Simulation summary

crystal	space group	case	functional	remark	result
Sb2Te3	-	primary Sb recoil, tetradymite structure, site with 6 Te neighbours, 140 atoms, T = 0 K, r2SCAN+rVV10 lattice, knock-on along [-0.07 1 -0.93 -0.04] at 44° to the closest bond direction, path passing 2.0 Å from the Sb atom 3.8 Å ahead, one run, E_PKA = 9.95 eV	r2SCAN molecular dynamics	may depend on what counts as a vacant site	number of Sb lattice sites left unoccupied 1; number of Te lattice sites left unoccupied 0.00
anatase TiO2	I41/amd	Ni-on-Ti substitution (Ni_{Ti}), spin magnetic moments of 0 and 1 μB in charge states 0 and -1, respectively	r²SCAN	the same atoms are lower as another defect; such values missed their lab check	energy released on relaxing charge state 0 from the equilibrium geometry of charge state -1 to its own 0.75 eV; HR factor, q = 0, starting at the q = -1 geometry 12; effective vibrational quantum ħΩ at charge 0 along the generalized coordinate Q between charge states 0 and -1 54 meV; energy released on relaxing charge state -1 from the equilibrium geometry of charge state 0 to its own 0.79 eV; HR factor, q = -1, starting at the q = 0 geometry 12; effective vibrational quantum ħΩ at charge -1 along the generalized coordinate Q between charge states 0 and -1 56 meV
atomic I adsorbed on Si-terminated NbSi2(10-12) precovered with 6.5 Br per nm²	-	1.53 nm² cell	rev-vdW-DF2	this method missed its lab check on clean surfaces; the surface itself rearranges	chemisorption or physisorption energy (negative if bound) -1.96 eV; ΔE_ads relative to the clean surface (positive = weaker adsorption) 0.85 eV
polar orthorhombic (Pca21) HfO2 with Ho on 6.25% of the cation sites and compensating vacancies on 1.56% of the O sites	-	stress-free, one quasi-random Hf30Ho2O63 cell, single domain, axis 1 the long one and 3 along the polarization as counted from fluorite	r²SCAN	not checked against measurements	elastic tensor component C11 366 GPa; elastic tensor component C22 396 GPa; elastic tensor component C33 394 GPa; elastic tensor component C23 129 GPa; elastic tensor component C13 110 GPa; elastic tensor component C12 143 GPa
amorphous Al2O3 on amorphous InGaZn4O7	-	Zn atom (bonded to 3 O at 2.03 to 2.10 Å and 1 C at 2.05 Å; bonded to the added C; 1.1 Å into the amorphous InGaZn4O7 from the interface) at C on O's site with added H (charge -1; 1.6 Å into the amorphous InGaZn4O7 from the interface) in a stack	r2SCAN ΔSCF on HSE06 geometries	atoms' shifts narrowly missed their lab check; one small model of the interface	ΔEB(Zn 2p) relative to the same atom in the defect-free system -0.55 eV
zircon-type ZrSiO4	-	Pt in an interstitial position (Pt_{i})	HSE06	a lower state may be missing; a charge may not be stable; this method missed its lab check on levels	PL FWHM (300 K, electron capture, initial charge +1) 0.81 eV
bare Ta(110)	-	ordered monolayer of the carboxylic acid C19H38O2 (R-COOH → RCOO* + ½ H2, R = octadecyl)	BEEF-vdW on rev-vdW-DF2 geometries	this kind of calculation missed its lab check; at one density or more, a carboxylate has bent over, and binds through its carbon too	surface coverage that minimizes the energy per molecule (out of 3.72, 4.35 and 5.21) 3.72 molecules/nm²
bilayer of SnSSe (S-Sn-Se from the bottom) on SnSSe (Se-Sn-S from the bottom) in AcB CbA stacking	-	stacking sequence read from the bottom up, capital letters denote anions	optB86b-vdW	not checked against measurements	energy of the valence band top measured from the vacuum level above -6.130 eV; CBM vs. vacuum (top surface) -5.464 eV
Sb on W's site in amorphous W36Si14N50	-	mean over sites	PBEsol on r2SCAN geometries	not checked against measurements; a learned potential made the glass; only 1 site gave a value; sites were chosen for an easy hop of the host's atom	dopant–vacancy pair binding energy, adjacent W vacancy, positive if attractive 0.80 eV; Q − Q_self for the vacancy hop, with W as the self-diffusing atom (barrier difference less binding) -0.51 eV
amorphous InGaZnO4 of low density (5.24 g/cm³)	-	O atom (neighbours Ga at 1.87 Å (which has 4 O), In at 2.03 Å (5 O), In at 2.19 Å (5 O); 2.39 Å from the defect) at an O vacancy (charge +2; the missing O was bonded to 1 In and 2 Zn; nearest metals Zn at 2.2 Å, In at 2.4 Å, Zn at 3.0 Å, Ga at 3.1 Å and Ga at 3.2 Å), 1 eV broadening, energy scale calibrated to ZnO's measured peak	r2SCAN with half a core hole	such values missed their lab check; a learned potential made the glass	E_onset (O K-edge, σ = 0.25 Mb) 530.85 eV; O K-edge absorption centroid position in the 528–548 eV window 538.38 eV; O K-edge XANES peak energy (peak 1 of 3) 532.8 eV; O K-edge absorption peak energy (2nd of 3 peaks) 537.3 eV; O K-edge absorption peak energy (3rd of 3 peaks) 539.4 eV
(0001)-oriented wurtzite-phase ZnO, surface-hydroxylated to 5.6 bridging OH groups/nm²	-	Hf atom (bonded to 4 N, and to 2 O of the surface) of intact adsorbed Hf(NMe2)4, coverage 0.92 × 10¹⁴ cm⁻²	r2SCAN ΔSCF on r2SCAN+rVV10 geometries	its lab check passed, but had no case like this; the slab has an unscreened polarization field; the slab's own field lowers the top's lines by roughly 0.2 eV against the substrate's; its calibration, in a metal, may not carry over; a bond of the surface opens; less sure for a transition metal in a compound	EB(Hf 4f7/2) (adsorbate-free surface E_vac = 0, calibrated to one experimental line) 18.55 eV
hydrogen-passivated Si0.5Ge0.5(100)-2×1 surface with a single H bonded to every dimer atom	-	etch step (*Ge)(*Si)(*SiH)Ge(OH) + H2O(g) → (*Ge)(*Si)Ge(OH)2 + *SiH2 (H2O breaking the Ge-Si dimer bond), reacting Ge with initial Ge–O 1.81 Å, Ge–Si 2.40 and 2.48 Å and Ge–Ge 2.45 Å, 2.48 Å bond cleaved, 1.22 nm² supercell	r2SCAN+rVV10	one random arrangement of the alloy	Ge-O distance at the transition state (a bond that the reaction forms) 2.13 Å; Si-H distance at the transition state (a bond that the reaction forms) 2.31 Å; oxygen–hydrogen separation in the transition state for the bond that breaks 1.00 Å; germanium–silicon separation in the transition state for the bond that breaks 3.25 Å
c-In2O3	-	Na-on-In substitution (Na_{In}), S6-symmetric defect with net charge -2	HSE06 at r2SCAN's lattice	-	average distance between the defect Na atom and 6 neighboring O atoms 2.353 Å
CH3C(CH)CH3(a) → CH3C(C)CH3(a) + H(a) on RuAl(110)-Al/Ru	-	-	RPBE//rev-vdW-DF2	not checked against measurements	ΔE of reaction with adsorbates at infinite separation -0.52 eV
amorphous In-Ga-Zn oxide (In:Ga:Zn = 1:3:2)	-	O atom (bonded to 3 Ga; 3.76 Å from the defect) at interstitial H (charge +1; as a hydroxyl; nearest metals Ga at 2.4 Å, Zn at 2.6 Å, Ga at 2.7 Å, Ga at 2.9 Å and Zn at 3.0 Å)	LAK on r2SCAN geometries	such values missed their lab check; a learned potential made the glass	C_Q(¹⁷O) 4.31 MHz
amorphous oxide with a metal composition of In:Ga:Zn = 3:1:1	-	O atom (bonded to 1 In and 2 Ga; 2.46 Å from the defect) at interstitial H (charge -1; as H on metal; nearest metals In at 1.7 Å, Ga at 2.4 Å, Ga at 2.9 Å, In at 2.9 Å and In at 3.2 Å)	r²SCAN	not checked against measurements; a learned potential made the glass; usually not the lowest form at this charge; without the cell's charged background, about 0.2 eV higher per unit of positive charge; with the core hole its sign may differ	initial-state contribution to the O 1s binding energy shift from the average over O atoms in the defect-free film 0.34 eV; defect-induced initial-state shift in the O 1s binding energy of the same atom 0.32 eV